Simulation summary

At the r2SCAN meta-GGA level, interstitial H at the coincidence interface of Si-terminated CoSi2(111) with Ta-terminated WC-type TaN(0001) (one solute atom per 0.86 nm², matched at 7:12 surface cells, rotated by 10.9°, TaN strained by -2.2% and -2.2%) (remark: not checked against measurements; an idealized interface, with no sites tried inside the TaN; the conductor would break within itself first) shows a free-surface segregation energy from an interstitial site in bulk CoSi2 (negative if bound) (solute on the CoSi2 fracture surface) of -1.44 eV.